| compound | space group | theory | formation energy referenced to the C2 phases of Ag2Tl2S3Se and Ag2Tl2S3Te [meV/atom] |
|---|---|---|---|
| Ag4Tl4S6TeSe | P1 | r2SCAN | 1.398 |